{"formula": "Cs₃Ti₈O₈N₄", "sg": "P3̄m1", "xc": "DFT (r2SCAN)", "atomic volume [A^3/atom]": 13.1}
{"formula": "CsHf₁₁Bi₃", "sg": "C2/m", "xc": "r2SCAN+rVV10", "net magnetization [μ_B/atom]": 0.00}